First-principles data

formula  space group  system  functional  remark  E − E(C2 order, 50% unlike pairs) [meV atom⁻¹]
Hg2Ge2PAs3  Pc  -  LDA  doubtful: it includes the strain energy of another functional's geometry  1.828
Ag<sub>2</sub>B<sub>2</sub>SSe<sub>3</sub>  P1  P1 order with 50% unlike pairs  HSE06  -  1.552